First-principles data

| compound | space group | system | method | remark | top optical phonon [cm⁻¹] |
|---|---|---|---|---|---|
| HgGeF6 | R-3, No. 148 | - | PBE0 | without LO-TO splitting | 645 |
| HfZr3Zn2 | P4mm | - | DFT-PBEsol | without LO-TO splitting | 190 |
| W3Rh5 | Amm2, No. 38 | pressurized to 3 GPa | DFT-PBEsol | without LO-TO splitting | 254 |
| YAlN2 | P3m1 | - | DFT (LDA) | without LO-TO splitting | 721 |
| TiRhAg2 | I4/mmm, No. 139 | - | DFT (LDA) | without LO-TO splitting | 249 |
| Ca2PdAu | Fm-3m, No. 225 | under biaxial strain of -1% in the (110) plane | DFT (r2SCAN) | without LO-TO splitting | 219 |
| Pd2PtAu | P4/mmm, No. 123 | with the lattice vectors of Pd2CoAu | hybrid DFT (HSE06) | without LO-TO splitting | 216 |
| TaTiPd2 | P4mm, No. 99 | - | DFT (r2SCAN) | without LO-TO splitting | 268 |
| Ba2SrMg | P4/mmm, No. 123 | - | PET-MAD-S 1.6 (machine-learned potential) | without LO-TO splitting | 149 |
| Ba2Y2O5 | C2/m, No. 12 | - | DFT (r2SCAN) | without LO-TO splitting | 511 |
| CaScB4 | P6/mmm, No. 191 | - | HSEsol+SOC | without LO-TO splitting | 728 |
| Pt7Ag | Fm-3m, No. 225 | with the lattice vectors of Pt7Ni | hybrid DFT (HSE06) | without LO-TO splitting | 233 |
| Ba3Lu4O9 | R32, No. 155 | - | DFT-PBEsol | without LO-TO splitting | 677 |
| MgTiNiCu | F-43m, No. 216 | - | DFT-PBEsol | without LO-TO splitting | 321 |
| MgAl2SnO6 | R3, No. 146 | under biaxial strain of +1.5% in the (0001) plane, other dimensions fixed | DFT-PBEsol | without LO-TO splitting | 660 |
| Sc2GaN3 | I4/mmm, No. 139 | under biaxial strain of +1% in the (001) plane | DFT-PBEsol | without LO-TO splitting | 661 |